Simulation summary

With PBEsol, we obtain for Si: the Si(001) surface with 2 Cl and 2 H added, structure 9b0ac3 an energy difference ΔE with respect to the starting configuration of 0.05 eV.